DFT results

| compound | case | theory | remark | result |
|---|---|---|---|---|
| Si–O bond-breaking step in the wet etching of SiO2 (modeled by the Si(OSiH3)(OH)2-OSiH3 cluster) by CH3COOH(aq) | with 3 extra explicit water molecules and 1 M etchant, via an associative route | LC-ωPBE-D3(BJ)/SMD//B3LYP-D4 | this method missed its lab check; the change with temperature is unreliable | log10(k_Eyring/s⁻¹) per bond at 80 °C with 1 mol/L etchant -1.1 |
| amorphous phase of In-Ga-Zn-O with 1:3:6 cation stoichiometry | O atom (bonded to 1 In, 1 Ga and 2 Zn at 1.86 to 2.44 Å), quenched, defect-free, sample ID 3 | r²SCAN with semicore states | such values missed their lab check; a learned potential made the glass | ¹⁷O quadrupolar coupling constant C_Q -2.12 MHz |